Simulation summary

According to r2SCAN meta-GGA, an O atom (bonded to 4 In; 3.93 Å from the defect) at an O vacancy with one H 4.6 Å away (charge -1; as H on metal; the missing O was bonded to 3 In and 1 Zn; the metals nearest to the vacant site are In at 1.7 Å, In at 2.3 Å, In at 2.5 Å, In at 2.5 Å and Zn at 3.5 Å) in amorphous In-Zn-O with In:Zn = 1:1 (remark: not checked against measurements; a learned potential made the glass; it may ionize in a larger cell; metals trap two of the electrons, and in HSE06 such forms are almost never as stable as charge +1; without the cell's charged background, about 0.2 eV higher per unit of positive charge; with the core hole its sign may differ) has an initial-state O 1s core-level binding energy shift relative to the O average in the defect-free film of -0.26 eV and an initial-state chemical shift of the O 1s XPS binding energy from the same atom's defect-free value of -0.10 eV.

According to transition-state theory with Eckart tunneling on ωB97M-V//ωB97X-D3(BJ), the reaction WOCl₄ + CH₃C(O)OH → WO(CH₃C(O)O)Cl₃ + HCl in the gas phase (remark: this method missed its lab check on rates; overstated, as the saddle lies below the reactants) has a log10 of the high-pressure-limit rate constant (cm³ molecule⁻¹ s⁻¹) at 100 °C of -12.3, a log10 of the high-pressure-limit rate constant (cm³ molecule⁻¹ s⁻¹) at 200 °C of -12.8, a log10 of the high-pressure-limit rate constant (cm³ molecule⁻¹ s⁻¹) at 300 °C of -13.0 and a log10 of the high-pressure-limit rate constant (cm³ molecule⁻¹ s⁻¹) at 400 °C of -13.2.